[RPBE] Zr3Co2Ni2Si5 (space group Pmm2), Fe substituting for Co (next to 6 Si and 2 Zr), 1 in 4 (remark: doubtful: it includes the strain energy of another functional's geometry): substitution energy E_sub = 0.5 eV
[HSE06@PBE] monoclinic LaO4Ta: calculated largest gap near EF = 5.419 eV, calculated ε(lowest unoccupied) − ε(highest occupied) = 5.419 eV
[DFT-LDA] monoclinic InSe (space group C2/m): calculated energy band gap = 0.4 eV [lab value: InSe (phase not stated): band gap = 1.3 eV (300 K)]
[r²SCAN] Mo: density of states within about 0.2 eV of the Fermi energy = 0.563 states/eV per atom, Fermi-surface average of vF = 8.518 10⁵ m/s